Within DFT (r2SCAN), La<sub>2</sub>MgIr<sub>3</sub>As<sub>4</sub> in P-4m2, tetragonal is found to have an elastic modulus c<sub>11</sub> of 194 GPa, an elastic modulus c<sub>12</sub> of 87.4 GPa, an elastic modulus c<sub>13</sub> of 104 GPa, an elastic modulus c<sub>33</sub> of 187 GPa and an elastic modulus c<sub>66</sub> of 43.8 GPa. Within DFT (r2SCAN), stannite Cu<sub>2</sub>MgSnS<sub>4</sub> is found to have a volume of 20.6 Å³/atom. Within DFT (r2SCAN), CaCu<sub>2</sub>Zn in P6<sub>3</sub>/mmc, hexagonal is found to have a heat of formation of -0.18 eV/atom. MgCr2S4 in P-3m1 was studied in r2SCAN+rVV10, where its site-resolved magnetic moment (Cr) equals 2.77 Bohr magnetons.